short-circuited Ru(0001)/Hf0.5Zr0.5O2(111)/Ru(0001) capacitor with a polar Pca2_1 film, 6 cation planes thick, ordered alloy, hcp Ru strained to fit the film, abrupt single-domain model, polarization counted from cubic fluorite, with Sr in place of all the outermost cations and 1 O removed for each outermost cation at its top interface, polarized toward the top interface, at the interface that the polarization points away from by r2SCAN+rVV10 (remark: not checked against measurements) => number of contacts per unit area between film O and electrode Ru atoms 11.0 per nm², shortest distance from a film oxygen atom to an electrode ruthenium atom 1.98 angstrom, average O(film)–Ru(electrode) contact distance 2.19 angstrom, number of contacts per unit area between film Zr and electrode Ru atoms 17.7 per nm², shortest distance from a film zirconium atom to an electrode ruthenium atom 2.97 angstrom, average Zr(film)–Ru(electrode) contact distance 3.45 angstrom